Simulation summary

Formula; Symmetry; Method; net magnetization [Bohr magnetons per atom]
HfSnO4; Pnc2; HSE06; 0.0
K2GeO3; Cmc21; r²SCAN+rVV10; 0.0